DFT results

Task: estimate the r²SCAN with HSE06 band edges result for Cu in an interstitial position in alpha-AgI₃O₈.
Answer: zero-phonon transition energy for electron capture by the q = +2 defect 2.74 eV, Franck–Condon relaxation energy on electron trapping by the +2 charge state 0.36 eV, ⟨ħω⟩ (e⁻ capture, initial q = +2) 52 meV, emission maximum assuming radiative electron capture by a center of charge +2 2.38 eV and free-to-bound emission linewidth at room temperature (electron capture in charge state +2) 0.37 eV

Q: What does r²SCAN with spin–orbit coupling give for Ni₉ZrCa₂ [R-3m]?
A: The magnetic anisotropy energy density is -0.037 MJ/m³ and the magneto-crystalline anisotropy energy E_MCA is -0.0042 meV per magnetic atom.